First-principles data

revPBE gives the (001) A15 tantalum metal surface (8.5 Å film) a work function of 3.63 eV. In the lab, Ta (Im-3m) shows a work function of 4.15 eV (single crystal, (001) face).
revPBE predicts that the (100) rutile-type tungsten dioxide surface (10.0 Å film) has a work function of 5.64 eV. Experiment gives WO2 (P21/c) a work function of 4.95 eV.
PBE+D3(BJ) predicts that a sheet of SnCuO2 (space group P4mm) (4 layers) (remark: doubtful) has a work function of 4.92 eV.
r²SCAN+D3(BJ) predicts that the (11-20) CuZnSe2 surface (space group No. 160) (7.9 Å film) has a work function of 5.79 eV.
PBEsol gives a thin film exposing the (110) face of zirconium disilicide (about 7 Å thick, with Ti for the outermost Zr) a work function of 3.64 eV.
PBEsol gives the (001) iron monoboride surface (space group No. 62) (7.9 Å film) a work function of 4.85 eV. Measurements on FeB (Pnma) find a work function of 3.6 eV.
PBE gives the (11-20) WC-type zirconium monosulfide surface (3.5 Å film) a work function of 4.32 eV.
PBEsol predicts that a (100) slab of umangite (Cu3Se2) (9.4 Å film) has a work function of 5.52 eV.
r²SCAN gives the (11-20) Si2CGe surface (space group No. 156) (5.2 Å film) a work function of 4.72 eV.
PBE gives the (001) PbGe5 surface (space group No. 12) (9.8 Å film) a work function of 4.55 eV.
PBEsol gives the (10-11) dibarium nitride surface (space group No. 166) (13.4 Å film) a work function of 2.09 eV.
PBE+D3(BJ) gives the (010) surface of CuSe2 (space group Pnnm) (15.3 Å film) a work function of 4.98 eV.